{"formula": "Nb2TaCN2", "sg": "P-3m1", "xc": "MACE-MPA-0 (machine-learned potential)", "remark": "without LO-TO splitting", "highest optical phonon frequency at Γ [cm^-1]": 477}
{"formula": "GaInCu2Te4", "sg": "I-42m", "xc": "PET-OMat-S (machine-learned potential)", "remark": "without LO-TO splitting", "highest optical phonon frequency at Γ [cm^-1]": 201}
{"formula": "V3TaGe8", "sg": "Immm", "xc": "PET-OMat-S (machine-learned potential)", "remark": "without LO-TO splitting", "highest optical phonon frequency at Γ [cm^-1]": 254}
{"formula": "Hg5Cd3Se4Te4", "sg": "R3m", "xc": "PET-OMat-S (machine-learned potential)", "remark": "without LO-TO splitting", "highest optical phonon frequency at Γ [cm^-1]": 173}